SCAN run on TaMnPb2Si2 [C2/m] finished: density of states within about 0.2 eV of the Fermi level = 0.493 states/eV per atom, spin polarisation near the Fermi level = -25.13 %, largest spin moment on one atom = 3.944 μB
DFT (r2SCAN) run on Ni₂B [I4/mcm] finished: density of states within about 0.2 eV of the Fermi level = 0.557 states/eV per atom
DFT (r2SCAN) run on TaAl [P4/mmm] (remark: doubtful) finished: density of states within about 0.2 eV of the Fermi level = 0.372 states/eV per atom
DFT (PBE) run on FeNiCdZn [Pmm2], (001) biaxial strain, ε = +2.4% finished: density of states within about 0.2 eV of the Fermi level = 0.674 states/eV per atom, mean Fermi velocity = 3.240 10⁵ m/s, spin polarisation near the Fermi level = -52.17 %, largest spin moment on one atom = 2.738 μB, energy relative to the unstrained cell = 7.636 meV/atom, mean in-plane stress, positive in tension = 3.410 GPa